{"compound": "Ni3Be2Si2", "space_group": "R-3m", "method": "r2SCAN", "formation enthalpy [eV/atom]": -0.46}
{"compound": "CaCuAs", "space_group": "P6_3/mmc", "method": "HSE06", "theoretical lowest direct bandgap [eV]": 1.21}